Calculated properties

v2-sregTM predicts that silver at the titanium position in ilmenite-type ZnTiO₃ (1 in 8) has a net magnetic moment of the simulation cell (spin only) of 0.997 Bohr magnetons and a largest on-site spin moment of 0.336 Bohr magnetons.

WC predicts that Rb substituting for Sr in SrAl4O7 (C2/c) (1 in 4) has a net magnetic moment of the simulation cell (spin only) of 1 Bohr magnetons and a largest on-site spin moment of 0.492 Bohr magnetons.

GGA-PBEsol predicts that arsenic at the tellurium position in Rb₂KTeH (#123) (1 in 8) has a net magnetic moment of the simulation cell (spin only) of 1 Bohr magnetons and a largest on-site spin moment of 0.748 Bohr magnetons.

r2SCAN+D3(BJ)-ATM predicts that copper at the cadmium position (site 3 of 4) in magnesium cadmium zinc sulfide MgCd₄Zn₃S₈ (#8) (12.5% Cu) (remark: doubtful: the moment doesn't fit the electron count, so bands are partly filled on this k-mesh) has a net magnetic moment of the simulation cell (spin only) of 0.778 Bohr magnetons and a largest on-site spin moment of 0.323 Bohr magnetons.